first saddle point for oxidation of the Ga-P bond of Ga(OH)$_2$(H$_2$O)-PH$_2$, a cluster model of GaP, by H$_2$O$_2$ in water, 6 further explicit waters, etchant at 1 mol/L, multistep oxidation; at this point: Ga-O forms by ωB97M-V/SMD//B3LYP-D4 => Wiberg bond index of the Ga–P bond to the leaving group 0.97, IAO atomic charge at the Ga centre 1.07 e, leaving-phosphorus IAO charge -0.19 e, WBI of the forming Ga–O bond 0.15